Relaxed structures from a DFT study of interstitial Cu near the interface of SiO2 on Si(001) (model 2)

They can include metastable forms and reference structures, such as a clean host or a free molecule. Learned potentials proposed many of the starting structures, and made any amorphous part.

A periodic cell (CuH6O84Si167, charge +1), relaxed in r2SCAN:
258
Lattice="12.1738 0 0 0 12.1738 0 0.0833 -0.0539 29.9199" pbc="T T T"
H 12.126 8.176 0.053
Si 9.068 6.955 0.219
Si 7.027 10.752 0.539
Si 4.103 5.254 0.671
O 7.853 7.942 0.668
Si 0.937 0.41 0.817
O 8.601 5.584 0.942
H 3.531 1.234 1.126
Si 10.06 3.012 1.091
O 3.867 6.806 1.061
Si 11.168 7.758 1.092
O 2.048 11.427 1.146
Si 4.916 1.765 1.222
Si 0.023 4.1 1.215
Si 10.911 11.646 1.258
Si 7.317 8.85 1.943
O 2.989 9.104 1.891
Si 6.151 0.058 2.214
Si 8.735 4.592 2.237
Si 1.136 2.339 2.295
Si 4.738 3.764 2.372
Si 3.543 7.654 2.417
Si 9.924 1.153 2.483
Si 12.057 6.069 2.463
Si 10.998 9.658 2.465
Si 2.517 10.569 2.457
Si 6.74 4.274 3.537
Si 5.591 8.004 3.509
Si 7.934 0.663 3.637
Si 9.037 9.192 3.621
Si 4.358 11.5 3.616
Si 2.959 3.006 3.68
Si 1.798 6.677 3.704
Si 10.278 5.459 3.823
Si 0.639 10.226 3.829
Si 11.652 1.815 3.874
Si 6.133 6.129 4.898
Si 3.682 1.166 4.976
Si 7.312 2.479 4.991
Si 9.643 7.352 5.044
Si 4.943 9.717 5.017
Si 8.498 10.996 5.019
Si 2.396 4.839 5.051
Si 0.054 12.109 5.129
Si 10.978 3.657 5.159
Si 1.226 8.431 5.168
Si 4.295 5.48 6.308
Si 1.9 0.564 6.418
Si 5.492 1.83 6.351
Si 9.118 3.034 6.425
Si 7.861 6.705 6.404
Si 11.506 7.889 6.432
Si 3.108 9.094 6.403
Si 6.71 10.361 6.405
Si 10.342 11.541 6.404
Si 0.623 4.271 6.488
Si 6.102 0.012 7.74
Si 4.888 3.66 7.716
Si 3.685 7.272 7.746
Si 9.745 1.194 7.762
Si 1.257 2.398 7.773
Si 8.508 4.874 7.763
Si 12.149 6.091 7.817
Si 7.285 8.532 7.768
Si 10.946 9.729 7.782
Si 2.49 10.92 7.774
Si 7.928 0.585 9.111
Si 11.591 1.775 9.12
Si 3.075 3.038 9.116
Si 6.696 4.249 9.123
Si 1.839 6.716 9.123
Si 5.471 7.917 9.131
Si 9.115 9.122 9.123
Si 0.631 10.331 9.116
Si 4.298 11.571 9.121
Si 10.326 5.461 9.153
Si 3.673 1.202 10.492
Si 7.296 2.39 10.465
Si 10.953 3.599 10.462
Si 2.45 4.875 10.456
Si 6.109 6.099 10.473
Si 9.736 7.319 10.487
Si 1.238 8.536 10.513
Si 4.875 9.755 10.492
Si 8.535 10.946 10.491
Si 0.031 12.129 10.512
Si 9.127 2.957 11.81
Si 0.611 4.245 11.787
Si 4.284 5.484 11.813
Si 7.922 6.731 11.847
Si 6.702 10.368 11.838
Si 1.867 0.564 11.877
Si 5.491 1.788 11.864
Si 11.551 7.941 11.854
Si 3.056 9.188 11.878
Si 10.373 11.497 11.873
Si 1.256 2.438 13.142
Si 8.514 4.826 13.085
Si 12.144 6.072 13.12
Si 3.711 7.332 13.147
Si 9.726 1.133 13.206
Si 4.898 3.652 13.166
Si 7.364 8.601 13.214
Si 10.986 9.715 13.334
Si 6.035 12.121 13.26
Si 2.438 10.949 13.359
Si 1.818 6.739 14.375
Si 11.606 1.788 14.456
Si 3.085 3.037 14.505
Si 6.745 4.258 14.505
Si 10.29 5.424 14.454
Si 5.543 7.977 14.523
Si 7.885 0.497 14.578
Si 9.127 9.173 14.719
Si 0.601 10.353 14.775
Si 4.276 11.509 14.761
Si 2.534 4.978 15.692
Si 7.393 2.42 15.815
Si 10.999 3.609 15.781
Si 6.304 6.172 15.799
Si 9.475 7.12 15.861
Si 12.149 0.148 16.038
Si 3.67 1.292 15.976
Si 1.192 8.355 15.963
Si 4.873 9.58 16.13
Si 8.483 10.993 16.177
O 7.903 6.55 16.528
Si 0.626 4.486 16.987
Si 4.208 6.036 17.028
Si 9.347 2.591 17.12
Si 11.543 7.302 17.129
Si 5.58 1.992 17.198
Si 10.101 0.267 17.288
Si 3.225 8.235 17.297
Si 1.8 0.9 17.36
Cu 8.407 5.127 17.648
O 12.13 5.857 17.638
Si 6.751 9.97 17.567
O 5.425 3.377 18.055
H 2.166 11.939 18.244
O 6.008 0.855 18.266
Si 1.512 2.989 18.525
O 11.36 8.147 18.496
O 9.002 3.567 18.56
Si 4.328 4.4 18.679
O 3.002 8.529 18.9
O 2.982 3.55 18.977
Si 6.001 11.615 19.039
O 9.849 10.158 19.218
O 8.865 7.801 19.368
Si 7.316 8.393 19.355
O 6.293 7.117 19.502
Si 10.255 8.64 19.544
Si 10.456 11.644 19.45
O 4.506 11.37 19.621
O 0.617 2.972 19.872
O 12.031 11.644 19.876
O 4.912 4.939 20.086
Si 8.888 3.257 20.206
O 7.031 11.723 20.293
O 7.909 2 20.368
Si 2.939 8.328 20.51
H 7.151 9.194 20.587
O 9.617 0.071 20.702
O 10.352 2.881 20.728
Si 5.396 6.37 20.659
O 2.302 0.029 20.798
O 1.447 7.886 20.944
Si 8.091 0.519 21.019
O 8.268 4.522 20.992
O 4.09 7.273 20.985
O 10.98 8.633 20.972
Si 3.633 11.277 20.98
Si 11.899 2.745 21.185
O 3.228 9.738 21.222
Si 0.731 12.083 21.186
Si 12.202 7.883 21.731
O 0.109 1.288 21.755
O 11.713 6.346 21.801
O 6.322 6.002 21.942
O 4.538 11.739 22.223
O 12.163 3.811 22.342
Si 7.347 4.798 22.332
O 0.655 10.958 22.311
H 7.883 0.517 22.466
O 6.613 3.405 22.738
Si 11.984 5.278 22.972
O 0.118 8.607 23.185
O 8.255 5.235 23.596
Si 12.222 10.183 23.578
O 4.974 1.58 23.748
O 1.162 5.745 23.696
Si 4.591 0.016 23.771
O 10.71 10.726 23.791
Si 6.126 2.64 24.095
O 10.81 5.352 24.059
O 3.134 11.921 24.42
Si 9.428 4.799 24.64
O 5.705 11.395 24.611
O 9.559 3.183 24.715
O 7.346 1.852 24.825
O 8.201 10.658 24.764
O 0.968 10.475 24.883
O 3.245 5.215 25.003
O 5.616 6.357 24.955
O 6.331 8.88 24.953
Si 9.726 11.096 25.025
O 5.509 3.754 25.071
O 9.683 0.542 25.213
Si 1.66 5.392 25.182
Si 6.725 10.396 25.347
Si 8.852 1.918 25.436
Si 4.75 5.101 25.499
Si 2.39 10.975 25.495
O 0.978 3.97 25.605
Si 6.052 7.604 25.887
O 3.327 9.711 25.874
O 9.194 5.449 26.099
O 1.279 6.619 26.172
O 10.298 10.182 26.226
O 2.926 2.462 26.533
O 7.38 7.248 26.735
O 0.458 1.55 26.814
Si 1.388 2.902 26.763
O 4.856 7.906 26.93
O 2.154 11.749 26.89
O 8.79 2.234 27.015
O 6.665 10.547 26.976
O 4.73 5.159 27.114
H 3.628 2.615 27.176
Si 8.271 6.025 27.296
Si 3.73 8.997 27.282
O 12.011 8.496 27.481
Si 1.088 7.427 27.57
Si 11.125 9.87 27.57
Si 0.903 0.226 27.673
O 7.301 4.811 27.775
O 12.006 11.204 27.849
O 2.419 8.296 27.913
O 5.423 2.916 28.08
O 1.16 3.681 28.145
Si 5.764 4.507 28.157
O 5.492 0.295 28.268
O 4.413 10.052 28.318
Si 5.826 10.869 28.357
O 9.287 0.151 28.491
Si 8.88 1.72 28.531
O 9.152 6.593 28.534
O 0.916 6.272 28.711
O 10.004 9.783 28.763
Si 5.861 1.674 29.041
O 1.273 0.741 29.167
O 7.456 1.819 29.283
Si 1.31 4.787 29.291
O 9.877 2.647 29.402
O 5.485 5.126 29.614
Si 9.393 11.094 29.581
O 2.876 4.729 29.759

A periodic cell (CuH6O84Si167, charge +1), relaxed in r2SCAN:
258
Lattice="12.1738 0 0 0 12.1738 0 0.0833 -0.0539 29.9199" pbc="T T T"
H 12.118 8.188 0.059
Si 9.062 6.963 0.217
Si 7.023 10.759 0.537
Si 4.097 5.256 0.671
O 7.845 7.949 0.665
Si 0.929 0.417 0.816
O 8.592 5.592 0.941
H 3.522 1.238 1.124
Si 10.054 3.018 1.09
O 3.853 6.807 1.06
Si 11.159 7.766 1.093
O 2.039 11.432 1.145
Si 4.907 1.768 1.219
Si 0.016 4.106 1.218
Si 10.904 11.653 1.257
Si 7.308 8.856 1.94
O 2.978 9.108 1.89
Si 6.142 0.062 2.211
Si 8.726 4.598 2.233
Si 1.127 2.344 2.295
Si 4.729 3.766 2.371
Si 3.532 7.658 2.415
Si 9.914 1.159 2.481
Si 12.047 6.076 2.463
Si 10.988 9.665 2.465
Si 2.507 10.573 2.454
Si 6.73 4.278 3.534
Si 5.581 8.008 3.505
Si 7.923 0.668 3.634
Si 9.026 9.197 3.619
Si 4.349 11.504 3.613
Si 2.949 3.012 3.678
Si 1.788 6.683 3.704
Si 10.267 5.465 3.821
Si 0.629 10.231 3.828
Si 11.641 1.82 3.872
Si 6.122 6.132 4.893
Si 3.671 1.171 4.972
Si 7.301 2.483 4.988
Si 2.385 4.845 5.049
Si 9.632 7.357 5.042
Si 4.931 9.72 5.013
Si 8.484 11.001 5.016
Si 0.042 12.115 5.127
Si 10.966 3.662 5.156
Si 1.215 8.437 5.166
Si 5.48 1.835 6.347
Si 4.284 5.485 6.304
Si 1.889 0.571 6.413
Si 9.105 3.039 6.422
Si 7.849 6.708 6.4
Si 11.494 7.894 6.43
Si 3.097 9.099 6.4
Si 6.697 10.366 6.402
Si 10.328 11.547 6.4
Si 0.611 4.277 6.483
Si 6.088 0.018 7.737
Si 4.875 3.665 7.712
Si 3.673 7.275 7.741
Si 9.731 1.2 7.758
Si 1.245 2.405 7.767
Si 8.493 4.878 7.76
Si 12.137 6.095 7.814
Si 7.272 8.535 7.763
Si 10.931 9.735 7.776
Si 2.479 10.928 7.767
Si 7.913 0.591 9.109
Si 11.579 1.783 9.111
Si 3.062 3.043 9.112
Si 6.68 4.255 9.12
Si 10.312 5.465 9.147
Si 1.828 6.717 9.118
Si 5.458 7.92 9.127
Si 9.1 9.126 9.118
Si 0.617 10.341 9.104
Si 4.285 11.578 9.118
Si 3.662 1.21 10.491
Si 7.277 2.397 10.463
Si 10.939 3.603 10.456
Si 2.439 4.876 10.457
Si 6.089 6.102 10.473
Si 9.717 7.32 10.479
Si 1.226 8.545 10.493
Si 4.867 9.76 10.483
Si 8.517 10.951 10.484
Si 12.192 12.139 10.501
Si 9.111 2.968 11.803
Si 0.595 4.246 11.784
Si 4.269 5.483 11.821
Si 7.901 6.743 11.843
Si 11.541 7.947 11.829
Si 6.687 10.375 11.838
Si 1.852 0.569 11.871
Si 5.475 1.797 11.87
Si 3.046 9.182 11.858
Si 10.36 11.506 11.856
Si 1.244 2.44 13.145
Si 8.484 4.831 13.079
Si 12.14 6.087 13.103
Si 3.69 7.338 13.143
Si 9.686 1.132 13.191
Si 4.896 3.658 13.187
Si 7.34 8.61 13.215
Si 10.964 9.717 13.304
Si 2.445 10.947 13.335
Si 6.018 12.13 13.264
Si 11.573 1.784 14.428
Si 10.251 5.53 14.409
Si 1.803 6.736 14.38
Si 3.069 3.036 14.516
Si 6.741 4.274 14.535
Si 5.515 7.968 14.514
Si 7.863 0.513 14.587
Si 9.123 9.182 14.699
Si 0.623 10.275 14.715
Si 4.263 11.5 14.763
Si 10.913 3.682 15.684
Si 2.547 4.986 15.701
Si 7.404 2.431 15.835
Si 6.348 6.211 15.816
Si 9.382 7.149 15.884
Si 12.124 0.04 15.957
Si 3.675 1.289 15.977
Si 1.161 8.326 15.988
Si 4.86 9.571 16.127
Si 8.456 10.988 16.152
O 7.86 6.663 16.442
Si 0.601 4.512 16.955
Si 4.228 6.039 17.037
Cu 11.805 2.07 17.076
Si 11.462 7.302 17.133
Si 5.587 1.993 17.215
Si 9.337 2.646 17.207
Si 10.092 0.237 17.296
Si 1.788 0.897 17.343
Si 3.215 8.226 17.308
O 12.057 5.845 17.605
Si 6.741 9.957 17.569
O 5.373 3.353 18.08
O 6.039 0.849 18.262
H 2.005 11.959 18.296
Si 1.468 3.045 18.549
O 11.328 8.113 18.524
O 9.079 3.434 18.637
Si 4.307 4.407 18.696
O 2.997 8.528 18.908
O 2.941 3.571 18.995
Si 6.013 11.612 19.042
O 9.851 10.15 19.219
O 8.834 7.811 19.415
Si 7.286 8.377 19.366
O 6.242 7.124 19.505
Si 10.458 11.63 19.461
Si 10.229 8.629 19.571
O 4.51 11.391 19.615
O 0.556 2.991 19.877
O 12.032 11.65 19.888
O 4.875 4.936 20.108
Si 8.89 3.233 20.246
O 7.044 11.707 20.291
O 7.889 1.993 20.485
Si 2.935 8.334 20.521
H 7.09 9.199 20.581
O 9.622 0.07 20.703
Si 5.375 6.367 20.673
O 2.307 0.026 20.792
O 10.328 2.881 20.886
O 8.255 4.514 21.003
O 4.063 7.265 21.008
O 1.435 7.918 20.952
O 10.964 8.64 20.995
Si 3.644 11.286 20.978
Si 8.092 0.492 21.055
Si 11.892 2.753 21.237
O 3.25 9.745 21.222
Si 0.739 12.084 21.197
Si 12.194 7.892 21.743
O 0.142 1.294 21.774
O 11.725 6.349 21.805
O 6.312 6.006 21.948
O 4.543 11.755 22.222
Si 7.341 4.799 22.331
O 0.664 10.956 22.318
O 0.068 3.824 22.367
H 7.894 0.406 22.502
O 6.588 3.421 22.755
Si 11.999 5.288 22.983
O 0.109 8.611 23.2
O 8.244 5.239 23.603
Si 12.22 10.189 23.586
O 1.158 5.788 23.721
Si 4.59 0.023 23.775
O 4.961 1.589 23.766
O 10.711 10.742 23.792
O 10.806 5.343 24.049
Si 6.117 2.648 24.107
O 3.132 11.917 24.419
Si 9.422 4.802 24.636
O 5.705 11.401 24.612
O 9.553 3.186 24.721
O 7.339 1.853 24.827
O 8.203 10.657 24.766
O 0.963 10.48 24.892
O 3.245 5.216 25.011
O 5.613 6.361 24.963
O 6.325 8.886 24.955
Si 9.725 11.102 25.028
O 5.507 3.754 25.1
O 9.676 0.546 25.223
Si 1.663 5.406 25.196
Si 6.724 10.401 25.346
Si 8.844 1.923 25.439
Si 4.749 5.106 25.509
Si 2.388 10.979 25.5
O 0.976 3.983 25.608
Si 6.05 7.611 25.89
O 3.321 9.715 25.884
O 9.197 5.456 26.098
O 1.293 6.627 26.198
O 10.301 10.185 26.226
O 2.917 2.468 26.552
O 7.381 7.257 26.735
O 0.453 1.56 26.815
Si 1.379 2.914 26.767
O 4.858 7.915 26.938
O 2.152 11.76 26.891
O 8.776 2.241 27.019
O 6.666 10.554 26.976
O 4.726 5.173 27.126
H 3.623 2.643 27.185
Si 8.272 6.033 27.293
Si 3.732 9.004 27.291
O 12.016 8.507 27.493
Si 1.093 7.439 27.589
Si 11.126 9.878 27.571
Si 0.9 0.237 27.672
O 7.3 4.822 27.779
O 2.424 8.308 27.934
O 12.003 11.215 27.852
O 5.424 2.927 28.084
O 1.14 3.696 28.146
Si 5.764 4.519 28.162
O 5.496 0.304 28.265
O 4.415 10.063 28.323
Si 5.828 10.878 28.354
O 9.28 0.158 28.492
Si 8.874 1.727 28.532
O 9.153 6.6 28.532
O 0.916 6.286 28.733
O 10.002 9.79 28.763
Si 5.86 1.683 29.041
O 1.268 0.752 29.168
O 7.454 1.827 29.293
Si 1.305 4.794 29.297
O 9.875 2.654 29.401
O 5.485 5.133 29.622
Si 9.389 11.1 29.58
O 2.874 4.725 29.758

A periodic cell (CuH6O84Si167, net moment 1 μB), relaxed in r2SCAN:
258
Lattice="12.1738 0 0 0 12.1738 0 0.0833 -0.0539 29.9199" pbc="T T T"
H 12.137 8.191 0.042
Si 9.083 6.956 0.196
Si 7.032 10.749 0.535
Si 4.121 5.259 0.664
O 7.867 7.938 0.658
Si 0.946 0.409 0.805
O 8.622 5.579 0.912
H 3.535 1.239 1.121
Si 10.068 3.012 1.079
O 3.892 6.813 1.052
Si 11.18 7.763 1.078
O 2.058 11.427 1.137
Si 4.921 1.766 1.218
Si 0.032 4.1 1.209
Si 10.92 11.646 1.25
Si 7.331 8.847 1.936
O 3.004 9.11 1.88
Si 6.157 0.06 2.208
Si 8.748 4.599 2.221
Si 1.145 2.339 2.284
Si 4.748 3.768 2.364
Si 12.072 6.076 2.448
Si 3.559 7.66 2.409
Si 9.933 1.156 2.472
Si 11.009 9.66 2.458
Si 2.527 10.572 2.451
Si 6.752 4.286 3.525
Si 5.604 8.012 3.504
Si 7.943 0.67 3.627
Si 9.048 9.197 3.615
Si 4.364 11.508 3.613
Si 2.966 3.015 3.672
Si 1.811 6.684 3.693
Si 10.29 5.472 3.806
Si 0.65 10.231 3.823
Si 11.66 1.821 3.864
Si 6.146 6.138 4.891
Si 3.689 1.178 4.971
Si 7.324 2.491 4.978
Si 2.406 4.85 5.045
Si 9.656 7.359 5.038
Si 4.955 9.727 5.013
Si 8.508 11.005 5.01
Si 10.992 3.672 5.143
Si 0.062 12.117 5.122
Si 1.238 8.437 5.161
Si 5.504 1.845 6.34
Si 4.308 5.492 6.301
Si 1.904 0.581 6.414
Si 9.13 3.057 6.407
Si 7.873 6.717 6.399
Si 11.519 7.895 6.428
Si 3.119 9.104 6.397
Si 6.722 10.376 6.401
Si 10.35 11.551 6.399
Si 0.631 4.286 6.481
Si 6.115 0.033 7.732
Si 9.762 1.222 7.74
Si 4.905 3.674 7.708
Si 3.697 7.282 7.741
Si 1.265 2.419 7.772
Si 8.519 4.888 7.759
Si 12.159 6.101 7.822
Si 7.297 8.546 7.763
Si 10.951 9.735 7.776
Si 2.497 10.934 7.762
Si 7.948 0.629 9.089
Si 11.593 1.804 9.117
Si 3.094 3.054 9.107
Si 6.708 4.267 9.123
Si 1.856 6.723 9.122
Si 5.484 7.928 9.126
Si 9.122 9.131 9.127
Si 0.636 10.345 9.103
Si 4.306 11.587 9.107
Si 10.329 5.479 9.158
Si 3.69 1.219 10.482
Si 7.314 2.417 10.472
Si 10.947 3.621 10.476
Si 2.48 4.884 10.46
Si 6.123 6.116 10.476
Si 9.726 7.325 10.507
Si 1.242 8.55 10.498
Si 4.889 9.773 10.474
Si 8.567 10.997 10.452
Si 0.038 12.151 10.492
Si 0.629 4.261 11.77
Si 4.312 5.497 11.83
Si 11.559 7.952 11.846
Si 6.73 10.44 11.776
Si 1.874 0.585 11.853
Si 5.503 1.811 11.86
Si 9.117 3.007 11.852
Si 7.906 6.747 11.887
Si 3.063 9.201 11.857
Si 10.39 11.53 11.862
Si 1.253 2.449 13.126
Si 12.148 6.074 13.105
Si 3.718 7.359 13.143
Si 9.731 1.155 13.214
Si 4.933 3.66 13.186
Si 8.477 4.852 13.181
Si 7.393 8.704 13.15
Si 10.997 9.739 13.313
Si 2.446 10.969 13.325
Si 6.05 12.143 13.251
Si 1.82 6.753 14.359
Si 5.533 8.181 14.44
Si 11.616 1.811 14.465
Si 3.086 3.049 14.471
Si 10.324 5.428 14.467
Si 7.908 0.448 14.587
Si 6.751 4.138 14.62
Si 9.178 9.131 14.707
Si 0.626 10.367 14.746
Si 4.262 11.55 14.738
O 6.438 7.085 15.248
Si 2.479 4.959 15.658
Si 10.973 3.607 15.806
Si 3.652 1.314 15.944
Si 7.414 2.309 15.88
Si 9.692 7.142 15.897
Si 1.295 8.407 15.948
Si 12.166 0.143 16.013
Si 4.853 9.657 16.136
Si 8.54 10.946 16.15
Si 6.343 5.79 16.255
Si 0.615 4.486 16.975
Si 4.074 5.977 17.047
Si 11.699 7.355 17.088
Si 5.538 1.965 17.21
Si 9.356 2.583 17.194
Si 10.126 0.25 17.255
Si 1.799 0.908 17.339
Si 3.272 8.248 17.295
Cu 8.231 6.3 17.473
Si 6.771 9.985 17.527
O 0.076 5.907 17.635
O 5.295 3.356 18.028
H 2.191 11.951 18.22
O 5.889 0.858 18.339
Si 1.458 2.978 18.526
O 11.393 8.173 18.462
O 9.129 3.396 18.643
Si 4.226 4.375 18.713
O 3.016 8.527 18.904
Si 5.995 11.589 19.04
O 2.894 3.525 19.107
O 9.811 10.114 19.222
O 8.843 7.739 19.278
Si 7.304 8.416 19.335
Si 10.453 11.598 19.408
Si 10.245 8.592 19.487
O 6.244 7.186 19.567
O 4.522 11.241 19.632
O 0.44 2.897 19.788
O 12.024 11.577 19.863
O 4.912 4.924 20.074
Si 8.891 3.204 20.242
O 7.027 11.696 20.29
O 7.875 1.976 20.474
Si 2.914 8.295 20.506
O 9.623 0.059 20.649
H 7.275 9.221 20.572
Si 5.365 6.353 20.672
O 2.305 -0.037 20.773
O 1.404 7.876 20.907
O 10.913 8.538 20.944
Si 8.099 0.472 21.027
O 10.291 2.87 20.972
O 8.229 4.501 20.965
O 4.028 7.213 21.005
Si 3.632 11.21 20.977
Si 11.877 2.7 21.202
Si 0.731 12.032 21.159
O 3.213 9.682 21.265
O 0.136 1.241 21.742
Si 12.164 7.835 21.697
O 11.725 6.285 21.778
O 6.293 5.978 21.954
O 4.532 11.709 22.214
O 0.13 3.771 22.319
Si 7.334 4.775 22.309
O 0.65 10.915 22.296
H 7.929 0.381 22.479
O 6.596 3.392 22.748
Si 12.021 5.222 22.946
O 0.069 8.566 23.152
O 8.254 5.215 23.573
Si 12.209 10.141 23.554
O 4.953 1.56 23.745
O 1.162 5.748 23.702
Si 4.579 -0.006 23.758
O 10.706 10.706 23.786
O 10.825 5.263 24.014
Si 6.109 2.618 24.091
O 3.121 11.889 24.404
Si 9.427 4.768 24.607
O 5.695 11.383 24.608
O 9.534 3.153 24.712
O 7.321 1.82 24.829
O 8.195 10.631 24.753
O 6.315 8.869 24.945
O 0.964 10.414 24.86
O 3.245 5.207 25.011
O 5.618 6.339 24.955
Si 9.718 11.073 25.015
O 5.493 3.728 25.079
O 9.666 0.517 25.217
Si 1.66 5.39 25.182
Si 6.717 10.383 25.336
Si 8.829 1.891 25.432
Si 4.751 5.085 25.497
Si 2.377 10.938 25.474
O 0.983 3.968 25.612
Si 6.053 7.591 25.88
O 3.326 9.687 25.868
O 9.209 5.443 26.065
O 1.283 6.62 26.173
O 10.288 10.16 26.22
O 2.927 2.428 26.537
O 7.392 7.242 26.713
O 0.459 1.546 26.808
Si 1.395 2.894 26.762
O 4.865 7.894 26.934
O 2.133 11.721 26.863
O 8.771 2.216 27.012
O 6.667 10.538 26.967
O 4.737 5.149 27.113
H 3.641 2.63 27.151
Si 8.288 6.019 27.267
Si 3.736 8.985 27.279
O 12.017 8.494 27.48
Si 1.092 7.424 27.57
Si 11.12 9.863 27.563
Si 0.9 0.215 27.658
O 7.315 4.809 27.755
O 11.991 11.204 27.837
O 2.426 8.288 27.917
O 5.443 2.911 28.074
O 1.183 3.672 28.146
Si 5.781 4.503 28.149
O 5.503 0.29 28.262
O 4.418 10.048 28.309
Si 5.833 10.862 28.35
O 9.291 0.145 28.488
Si 8.882 1.712 28.528
O 9.165 6.593 28.508
O 0.916 6.265 28.707
O 10.004 9.775 28.76
Si 5.869 1.669 29.039
O 1.283 0.725 29.15
O 7.464 1.809 29.292
Si 1.322 4.783 29.289
O 9.882 2.647 29.388
O 5.503 5.125 29.605
Si 9.398 11.089 29.58
O 2.89 4.742 29.752
